Simulation summary

Compound  Symmetry  Case  Theory  Result
chalcopyrite-type ZnGeP2  -  -1% biaxial strain in the (110) plane  r2SCAN  conduction-band effective mass 0.36 m_0
TiNbPd8  P4/m  at 2 GPa  PBEsol  V/N 14.6 Å³/atom